First-principles data

At the r2SCAN with the gap of HSE06, with independent particles level, LiTaIrGa intermetallic (F-43m, #216) shows a n_max at 1550 nm of 4.19.
At the PBEsol level, Na₂BaCaBi₃ intermetallic (P2₁3, #198) shows a magnetic moment of 0.00 Bohr magnetons per atom.
At the PBEsol+DMFT at 600 K with no U on the anions, paramagnetic, at long wavelengths level, delafossite CuFeO₂ (R-3m, #166) (double counting: following, bands: pbesol, kelvin: 600, wavelength: 633) shows a static electronic refractive index (DFT+DMFT) of 2.37.
According to r2SCAN+rVV10, chalcopyrite BeSiAs₂ (I-42d, #122) (temperature: 300) has a c-axis phonon thermal conductivity κ_ph at room temperature (Boltzmann transport equation, r²SCAN meta-GGA) of 129.42 W/mK.